Simulation summary

HSE06 run on O vacancy with added 2 H near the interface of amorphous Al2O3 on β-Ga2O3(-201), 1.1 Å into the β-Ga2O3 from interface 1 (remark: one site in one model; the passivant doesn't stay bonded at the defect; includes a wider rearrangement of the stack; this method missed its lab check) finished: transition level above valence band of β-Ga2O3 (+4/+2) = 2.56 eV